{"formula": "chalcopyrite copper aluminium diselenide", "case": "Cu antisite on the Al site (CuAl)", "xc": "r²SCAN with HSE06 band edges", "remark": "further charges may be stable", "number of unpaired electrons (q = 0)": 2, "number of unpaired electrons (q = -1)": 1, "number of unpaired electrons (q = -2)": 0.00}
{"formula": "tetragonal aluminium sulphide", "case": "Al vacancy (VAl), Wyck. 8e, frac. coords [0, 0.25, 0.2]", "xc": "r²SCAN with HSE06 band edges", "remark": "further charges may be stable", "number of unpaired electrons (q = +3)": 0.00, "number of unpaired electrons (q = +1)": 0.00, "number of unpaired electrons (q = -2)": 1, "number of unpaired electrons (q = -3)": 0.00}
{"formula": "Sc1 Se3 Y1", "sg": "C2/m, #12", "case": "Co at the Sc position (CoSc), 2a (0, 0, 0)", "xc": "r²SCAN+rVV10 with HSE06 band edges", "number of unpaired electrons (q = 0)": 2, "number of unpaired electrons (q = -1)": 3, "number of unpaired electrons (q = -2)": 2}
{"formula": "Al1 Ga1 Se5 Sr2", "sg": "Cmc21, #36", "case": "Al vacancy (VAl)", "xc": "r²SCAN+rVV10 with HSE06 band edges", "remark": "further charges may be stable", "number of unpaired electrons (q = +2)": 1, "number of unpaired electrons (q = +1)": 0.00, "number of unpaired electrons (q = -2)": 1, "number of unpaired electrons (q = -3)": 0.00}
{"formula": "Be1 Cd1 Te2", "sg": "I-42d, #122", "case": "Cd vacancy (VCd)", "xc": "r²SCAN+rVV10 with HSE06 band edges", "number of unpaired electrons (q = -1)": 1, "number of unpaired electrons (q = -2)": 0.00}
{"formula": "ullmannite-type BiIrSe", "case": "Sb at the Se position (SbSe)", "xc": "r²SCAN with HSE06 band edges", "number of unpaired electrons (q = 0)": 1, "number of unpaired electrons (q = -1)": 0.00}
{"formula": "2H delafossite copper(I) aluminate", "case": "Cu vacancy (VCu)", "xc": "r²SCAN with HSE06 band edges", "number of unpaired electrons (q = 0)": 1, "number of unpaired electrons (q = -1)": 0.00}
{"formula": "orthorhombic germanium(IV) sulfide", "sg": "Fdd2, #43", "case": "Cl at the S position (ClS), on the 16b lattice site at 0.09, 0.27, 0.41", "xc": "r²SCAN+rVV10 with HSE06 band edges", "number of unpaired electrons (q = +1)": 0.00, "number of unpaired electrons (q = 0)": 1, "number of unpaired electrons (q = -1)": 0.00}
{"formula": "Mg3 O4 Zn1", "sg": "P4/mmm, #123", "case": "Zn vacancy (VZn)", "xc": "r²SCAN with HSE06 band edges", "remark": "further charges may be stable", "number of unpaired electrons (q = -1)": 1, "number of unpaired electrons (q = -2)": 0.00}
{"formula": "zinc blende gallium(III) nitride", "case": "Si at the N position (SiN)", "xc": "r²SCAN with HSE06 band edges", "number of unpaired electrons (q = +3)": 0.00, "number of unpaired electrons (q = +1)": 2}
{"formula": "molybdenite (molybdenum(IV) sulfide)", "sg": "P63/mmc, #194", "case": "Ir at the Mo position (IrMo)", "xc": "r²SCAN+rVV10 with HSE06 band edges", "number of unpaired electrons (q = +1)": 0.00, "number of unpaired electrons (q = 0)": 1, "number of unpaired electrons (q = -1)": 0.00}
{"formula": "Ag1 Au1 O2", "sg": "P21/c, #14", "case": "Ni at the Ag position (NiAg)", "xc": "r²SCAN with HSE06 band edges", "number of unpaired electrons (q = +1)": 2, "number of unpaired electrons (q = 0)": 1}